Computed values

We ran HSE06 on r2SCAN+rVV10 geometries on a free-standing (001) slab of monoclinic (P21/c) ZrO2 with 2 cation layers (unpassivated) (remark: this method missed its lab check; it may have no barrier to the lower form; only metastable; the k-mesh can miss a band edge) and found that its ionization energy (IE) from the bulk VBM to the mean vacuum level of the two faces is 7.95 eV.